Computed values

## amorphous InGaZnO4 with 6.9 OH/nm², band of the bend of OH bonded to Ga and In (the 2nd highest in wavenumber of 4 such; one mode per cell) at the reacting site before the step O-SiH2(NEt2)* + H2O → O-SiH2(OH)* + HNEt2 (earlier: SiH2(NEt2)2 binds at O-H and loses NEt2 as HNEt2), 1.2 nm² surface cell
r2SCAN+rVV10 results
remark: not checked against measurements; one small patch, and a learned potential made the glass
surface-normal component of the infrared intensity per cell: 1.3 km/mol

## polar o-HfO2 with 12.5% of the cations replaced by Y and 3.12% of the O sites left vacant as compensation, coherent with the (111) plane of the polar phase at -2% biaxial strain, in its own most stable orientation, one SQS supercell (Hf28Y4O62)
r2SCAN+rVV10 results
effective coordination number of Y: 6.8
mean interatomic distance from Y to its bonded neighbors: 2.276 Å
effective coordination number of Hf: 6.6
mean interatomic distance from Hf to its bonded neighbors: 2.116 Å
effective coordination number of O: 3.4
mean interatomic distance from O to its bonded neighbors: 2.128 Å

## reaction (CH3)2NNH2* → N(CH3)2* + NH2* on Ru(0001) precovered with 1.9 chd per nm², 1.59 nm² cell, chd: 1,3-cyclohexadiene
harmonic transition-state theory on RPBE//rev-vdW-DF2 results
remark: any barrier to entering the layer is left out; may be too fast, as any rise to the separated fragments isn't counted
log10 of the reactive sticking probability at 300 °C, assuming no blocking by the layer: -9.1

## amorphous mixed oxide of indium, gallium and zinc in the atomic proportions 2:3:1, Ga atom (bonded to 4 O at 1.83 to 1.88 Å) (the higher in coupling of 2 such), pristine structure from quench run 8
HSE06 on r2SCAN geometries results
remark: such values missed their lab check; a learned potential made the glass
⁷¹Ga QCC (C_Q): 21.1 MHz

## luzonite Ga3AlAs4 [P-43m], Fe dopant on a Ga site (Fe_Ga), ordered alloy, elemental reference states for all atomic chemical potentials
HSE06 results
remark: a hybrid suits this metal reservoir poorly; not checked against measurements
midgap formation energy: 0.93 eV
lowest-formation-energy charge state at midgap: -1 e
formation energy at the VBM for charge state 0: 1.31 eV
formation energy at the VBM for charge state -1: 1.76 eV

## the reaction CH3CHCHC(CH3)O* → CH3CCHC(CH3)O* + H* on Al/Cu-terminated θ-CuAl2(101)
optB88-vdW//rev-vdW-DF2 results
remark: the same calculation in rev-vdW-DF2 missed its lab check
activation energy from the adsorbed reactant: 1.06 eV
transition-state energy referenced to the vapor-phase reactant: -0.78 eV

## Ge(100)-(2×1) with 0.5 ML OH and 0.5 ML H, one of each per dimer, every OH on the same side of the dimer row, reaction O-H* + MgCp2 → O-Mg(C5H5)* + CpH (first ligand exchange), 1.28 nm² supercell
RPBE//r2SCAN+rVV10 results
remark: r2SCAN+rVV10 missed its lab check on barriers; a higher saddle may lie on the way
transition-state energy relative to the adsorbed state: -0.02 eV
apparent activation energy (TS relative to the separated reactants): 0.73 eV
reverse reaction barrier relative to the adsorbed product state: 0.44 eV
overall activation energy, largest rise from any state to a later one, with desorption included: 0.75 eV

## the aqueous cleavage of the Si-P bond of SiH2(OH)-PH2 (a cluster model of phosphorus-doped silicon) by F⁻ with NH4⁺, 3 further explicit waters, etchant at 1 mol/L, its parts already together, associative path
ωB97M-V/SMD//B3LYP-D4 results
remark: this method missed its lab check; in ωB97M-V/SMD it lies below a neighboring minimum, so is no barrier from that side
G(TS3, H transfer) − G(isolated reactants) at 25 °C: 26.3 kJ mol⁻¹

## hydroxyl-terminated α-Al2O3(0001) at a bridging OH coverage of 15.3 nm⁻², O atom (bonded to C and Nb; accepting 2 H bonds from O; one of 5 alike) of intact adsorbed Nb(OEt)5, coverage 0.73 × 10¹⁴ cm⁻²
r2SCAN ΔSCF on r2SCAN+rVV10 geometries results
remark: its lab check passed, but had no case like this
O 1s core-level binding energy (CLBE, from the surface's pre-adsorption vacuum level, aligned to one measured peak): 535.63 eV
O 1s binding energy shift relative to the substrate peak: 1.39 eV
O 1s initial-state shift vs. the substrate line: 1.66 eV
O 1s final-state shift vs. the substrate line: -0.27 eV

## short-circuited W(110)/Hf0.5Zr0.5O2(001)/W(110) capacitor with a polar Pca2_1 film, 8 cation planes thick, ordered alloy, bcc W strained to fit the film, abrupt single-domain model, polarization counted from cubic fluorite, with Mo in place of all the outermost cations and 1 O added for each outermost cation at its top interface, polarized away from the top interface, at the interface that the polarization points toward
r2SCAN+rVV10 results
remark: not checked against measurements
number of contacts per unit area between film O and electrode W atoms: 8.8 per nm²
shortest distance from a film oxygen atom to an electrode tungsten atom: 2.01 Å
interatomic distance averaged over O(film)···W(electrode) contacts: 2.08 Å
number of contacts per unit area between film Zr and electrode W atoms: 15.1 per nm²
shortest distance from a film zirconium atom to an electrode tungsten atom: 2.83 Å
interatomic distance averaged over Zr(film)···W(electrode) contacts: 3.27 Å

## orthorhombic Si2N2O [Cmc2_1], O-B pair (O_N–B_Si), +1 charge state, S = 1/2, symmetry close to C1
r2SCAN on HSE06 geometries results
total spin population on the B atoms: -0.01 electrons
total spin population on the N atoms: 0.92 electrons
total spin population on the O atoms: 0.11 electrons
total spin population on the Si atoms: -0.02 electrons

## gaseous Si(OH)(OtBu)3, name: tris(tert-butoxy)(hydroxy)silane
G0W0@ωB97X-D3(BJ)//ωB97X-D3(BJ) results
BE of occupied level 19 (levels counted from the highest, degeneracies grouped): 18.7 eV
BE of occupied level 20 (levels counted from the highest, degeneracies grouped): 19.7 eV

## reaction AlH(Cp)* → Al(Cp)* + H* on Al-terminated Ni2Al3(10-11)
optB88-vdW//rev-vdW-DF2 results
remark: this method puts whole depositions too far uphill
reaction energy at infinite separation of the adsorbed species: 0.00 eV

## the aqueous cleavage of the Si-C bond of SiF3-CH2F (a cluster model of a low-k film, as made or after a plasma) by HF2⁻, 3 further explicit waters, etchant at 1 mol/L, associative path
PBE0-D3(BJ)/SMD//B3LYP-D4 results
remark: this method missed its lab check
Gibbs free energy barrier at 25 °C (largest rise from the reactants or any preceding minimum): 101.2 kJ mol⁻¹
log10 of the per-bond transition state theory rate in s⁻¹ at 25 °C in 1 M etchant: -4.9

## clean m-HfO2(-111) surface with an adsorbed Nb_5 cluster, lowest-energy isomer identified, without surface reaction
PBEsol results
remark: the same calculation in r2SCAN+rVV10 missed its lab check
energy per atom above the bulk-metal reference: 2.00 eV
reaction energy for dissociation into adsorbed fragments of 3 and 2 atoms: 2.97 eV

## GaAs [F-43m], in shear on (111) along [1-10], other stresses relaxed
RPBE results
remark: not checked against measurements
critical engineering shear strain at the stress peak: 29.9 %

## a single Re adatom on Rh(100)
r2SCAN+rVV10 results
remark: the program warned about an electronic state
shortest interatomic distance to Rh at the top of the lowest hopping barrier: 2.24 Å
vertical distance above the clean surface's outermost atom at the saddle of the minimum-barrier hop: 1.69 Å
Bader charge at the transition state of the lowest-barrier hop: 0.35 e
magnitude of the adatom's Hirshfeld spin moment at the transition state of the lowest-barrier hop: 1.79 μB

## polar orthorhombic (Pca21) ZrO2 with Eu on 6.25% of the cation sites and compensating vacancies on 1.56% of the O sites, stress-free, one quasi-random Zr30Eu2O63 cell
r2SCAN+rVV10 results
density: 6.101 g/cm^3
effective frequency of the polar phonons: 285 cm^-1

## H2 on anatase TiO2(101) fluorinated to 5.2 nm⁻² terminal F plus 5.2 nm⁻² bridging F, 0.86 intact molecules per nm²
r2SCAN+rVV10 results
min. nonbonded d(H···Ti), H in adsorbate, Ti in surface: 3.80 Å
largest change in H-H bond length on adsorption: 0.002 Å

## near-interface O interstitial in HfSiO4/Si(001), depth 0.5 Å into Si measured from interface 2, the lower Si(001) face facing HfSiO4, 3 Si bonding partners at charge +2, 2 Si at charge -2
HISS results
remark: one site in one model; shallow levels aren't counted
defect charge stable across the Si bandgap: 0.00 e

## Si, substitutional Be (Be_Si), charge -1, spin 1/2, about Cs symmetry, nucleus: Be with 4 Si at 2.20 to 2.33 Å, part of the defect, 2.33 Å from the atom with the most spin
HSE06 results
remark: probably depends on the cell's size
atomic p spin population ρ_p (PAW sphere): 0.046 electrons

## amorphous Si30B8O72 (borosilicate glass, 4 B : 15 Si), reaction Si-O + HCl → Si-Cl + H-O of one molecule with one Si-O bond, in the pre-reactive complex for attack at Si in 4-fold O coordination, at a typical 1.62 Å bond to a leaving O that links 2 Si at an angle of 151°
r2SCAN+rVV10 results
remark: the glass is a bond-switching model
net Bader charge of the silicon atom under attack: 3.26 e
partial charge (Bader) on the leaving O: -1.64 e
Bader effective charge of the Cl atom originating from the molecule: -0.35 e
net atomic charge of the transferred H from Bader analysis: 0.34 e

## tetragonal Al3Hf [I4/mmm], freestanding (112) thin film (t = 1.17 nm), TiAl3-type structure, 5 atomic layers, 300 K, conduction along [1-10]
PBEsol on rescaled r2SCAN geometries results
remark: not checked against measurements
ballistic conductance per unit width at E − E_F = -0.2 eV: 5.22 G₀/nm
ballistic conductance per unit width at E − E_F = -0.1 eV: 4.78 G₀/nm
ballistic conductance per unit width at E − E_F = +0.1 eV: 5.60 G₀/nm
ballistic conductance per unit width at E − E_F = +0.2 eV: 5.34 G₀/nm

## HfS2 (P-3m1) with 1.04% As substitution for S (3.1×10²⁰ cm⁻³), layered crystal in bulk form, neutral dopant superlattice, r2SCAN+rVV10 cell parameters of the undoped host, SOC excluded
r2SCAN on r2SCAN+rVV10 geometries results
remark: not checked against measurements; the valence band edge is ill-defined
calculated mean energy of the second-lowest minority-spin As p level in the gap (above the valence band edge): 0.64 eV
calculated bottom of the second-lowest minority-spin As p level in the gap (above the valence band edge): 0.61 eV
calculated top of the second-lowest minority-spin As p level in the gap (above the valence band edge): 0.67 eV
filling of the second-lowest minority-spin As p level in the gap: 0.0 %
share on As of the second-lowest minority-spin As p level in the gap: 33 %